1. Na<sub>2</sub>PdTe<sub>2</sub> (Cmc2<sub>1</sub>), gap: own, wavelength: 589, thickness: 500: r2SCAN with independent particles and r2SCAN's gap high-frequency dielectric constant ε<sub>∞</sub> in the independent-particle approximation 10.12
2. K<sub>2</sub>NaGaP<sub>2</sub> (Ibam): r2SCAN+rVV10 with independent particles and r2SCAN+rVV10's gap high-frequency dielectric constant ε<sub>∞</sub> in the independent-particle approximation 6.65, polarization-dependent absorption edge shift 0.19 eV
3. K<sub>2</sub>LiInP<sub>2</sub> (Ibam): r2SCAN+rVV10 with independent particles and r2SCAN+rVV10's gap high-frequency dielectric constant ε<sub>∞</sub> in the independent-particle approximation 6.93, polarization-dependent absorption edge shift 0.35 eV
4. AlTiO₃I (R3̄): r2SCAN with independent particles and G0W0's gap high-frequency dielectric constant ε<sub>∞</sub> in the independent-particle approximation 3.26
5. Sr2TiSnO6 (P21/c): r2SCAN with independent particles and G0W0's gap high-frequency dielectric constant ε<sub>∞</sub> in the independent-particle approximation 3.99, Abbe coefficient 34.8, polarization-dependent absorption edge shift 0.02 eV, absorption coefficient at 230 nm 0.36 per μm
6. AlOCl (Pca2<sub>1</sub>): r2SCAN+rVV10 with independent particles and G0W0's gap high-frequency dielectric constant ε<sub>∞</sub> in the independent-particle approximation 2.41
7. orthorhombic LiMgN: r2SCAN+rVV10 with independent particles and HSE06's gap high-frequency dielectric constant ε<sub>∞</sub> in the independent-particle approximation 4.32, Abbe coefficient 18.5, polarization-dependent absorption edge shift 0.08 eV, maximum theoretical power conversion efficiency (PCE) of a solar absorber layer 500 nm thick 0.8 %, absorption coefficient at 589 nm 0.00 per μm
8. ZnInAsTe (Pmn21): r2SCAN+rVV10 with independent particles and HSE06's gap high-frequency dielectric constant ε<sub>∞</sub> in the independent-particle approximation 9.30, polarization-dependent absorption edge shift 0.04 eV, maximum theoretical power conversion efficiency (PCE) of a solar absorber layer 100 nm thick 19.4 %, absorption coefficient at 589 nm 6.06 per μm
9. SrAuTeF (P4/nmm): r2SCAN+rVV10 with independent particles and HSE06's gap high-frequency dielectric constant ε<sub>∞</sub> in the independent-particle approximation 7.53, polarization-dependent absorption edge shift 0.93 eV, maximum theoretical power conversion efficiency (PCE) of a solar absorber layer 500 nm thick 29.1 %, absorption coefficient at 589 nm 4.03 per μm
10. K<sub>2</sub>PoI<sub>6</sub> (Fm-3m): r2SCAN+rVV10 with independent particles and r2SCAN+rVV10's gap high-frequency dielectric constant ε<sub>∞</sub> in the independent-particle approximation 6.15, polarization-dependent absorption edge shift 0.00 eV
11. Sn<sub>2</sub>SiSF<sub>6</sub> (P1): r2SCAN+rVV10 with independent particles and HSE06's gap high-frequency dielectric constant ε<sub>∞</sub> in the independent-particle approximation 3.74, Abbe coefficient 13.5, polarization-dependent absorption edge shift 0.09 eV, maximum theoretical power conversion efficiency (PCE) of a solar absorber layer 500 nm thick 0.7 %, absorption coefficient at 589 nm 0.00 per μm
12. SbSBr (Pnma): an independent-particle absorption spectrum (r2SCAN+rVV10, shifted to HSE06's gap) high-frequency dielectric constant ε<sub>∞</sub> in the independent-particle approximation 8.05, polarization-dependent absorption edge shift 0.23 eV, theoretical energy of the absorption threshold above the fundamental gap 0.24 eV
13. wurtzite InP (P63mc): r2SCAN+rVV10 with independent particles and HSE06's gap high-frequency dielectric constant ε<sub>∞</sub> in the independent-particle approximation 8.89, polarization-dependent absorption edge shift 0.10 eV, maximum theoretical power conversion efficiency (PCE) of a solar absorber layer 500 nm thick 29.0 %, absorption coefficient at 589 nm 4.29 per μm [lab value: InP (zincblende, F-43m): electronic permittivity 9.55]
14. K<sub>2</sub>Sb<sub>2</sub>B<sub>2</sub>O<sub>7</sub> (P-3m1), gap: HSE06, wavelength: 589, thickness: 500: r2SCAN+rVV10 with independent particles and HSE06's gap high-frequency dielectric constant ε<sub>∞</sub> in the independent-particle approximation 3.76
15. chalcopyrite-type LiPN<sub>2</sub>: an independent-particle absorption spectrum (r2SCAN, shifted to HSE06's gap) high-frequency dielectric constant ε<sub>∞</sub> in the independent-particle approximation 3.87, IPA birefringence Δn(0) in the static limit 0.015, long-wavelength refractive index (IPA) 1.97, Abbe coefficient 50.3, polarization-dependent absorption edge shift 0.36 eV, theoretical energy of the absorption threshold above the fundamental gap 1.10 eV
16. Cs<sub>2</sub>PdC<sub>2</sub> (P-3m1): r2SCAN+rVV10 with independent particles and HSE06's gap high-frequency dielectric constant ε<sub>∞</sub> in the independent-particle approximation 4.89, polarization-dependent absorption edge shift 0.08 eV, maximum theoretical power conversion efficiency (PCE) of a solar absorber layer 500 nm thick 9.4 %, absorption coefficient at 589 nm 0.00 per μm